Simulation summary

## AgAlO2 (P63/mmc), +2.25% uniaxial strain along [1-100]
AM05 results
theoretical band gap E_g: 1.58 eV
observed: unstrained AgAlO2 (orthorhombic β, Pna21): band gap 2.95 eV